Computed values

At the r2SCAN+rVV10 level, ZrMn2S6 (P-3m1) shows a magnetic moment per atom of 0.7 μB/atom.
According to r2SCAN, CaMgAgEu (F-43m) (remark: not the ground state) has a magnetic moment per atom of 1.9 μB/atom.
According to HSE06, the Fe-In-Al compound Fe3InAl2 (P4/mmm) (remark: doubtful: the cell isn't fully relaxed) has a magnetic moment per atom of 1.0 μB/atom.
According to HSE06, EuSb2O4I (P4/mmm) has a magnetic moment per atom of 0.8 μB/atom.
According to HSE06, V2SiO5 (I41/amd) (-3% uniaxial strain parallel to [001]) has a magnetic moment per atom of 0.5 μB/atom.
At the r2SCAN level, the manganese indium gallium telluride MnInGaTe4 (I-4) (at the lattice parameters of MgInGaTe4) shows a magnetic moment per atom of 0.7 μB/atom.
At the PBEsol level, ZnCoSr2O2Se2 (P3m1) (remark: not the ground state) shows a magnetic moment per atom of 0.4 μB/atom.
At the PBEsol level, Sm2Rh6BC (Fm-3m) shows a magnetic moment per atom of 1.0 μB/atom.
According to HSE06, Co4Si (I4/m) (-1% uniaxial strain along [001]) has a magnetic moment per atom of 1.4 μB/atom.
According to optB88-vdW, the indium chromium oxide InCrO2 (R-3m) (biaxial ε∥ = +1%, (11-20) plane) has a magnetic moment per atom of 0.7 μB/atom.
At the SCAN level, TiTaO4 (I41md) shows a magnetic moment per atom of 0.2 μB/atom.
At the r2SCAN+SOC level, L12 Pt3Ni (remark: doubtful) shows a magnetic moment per atom of 0.4 μB/atom.
At the r2SCAN level, the francium rhodium fluoride Fr2RhF5 (P4/mmm) (biaxial ε∥ = -1%, (001) plane) shows a magnetic moment per atom of 0.0 μB/atom.
According to HSE06, AlTiBiLaO6 (R3) has a magnetic moment per atom of 0.1 μB/atom.
According to r2SCAN, CoLuPO (P4/nmm) (biaxial ε∥ = +1.5%, (001) plane) has a magnetic moment per atom of 0.1 μB/atom.
At the PBEsol level, MoPt2Ni (P4/mmm) shows a magnetic moment per atom of 0.3 μB/atom.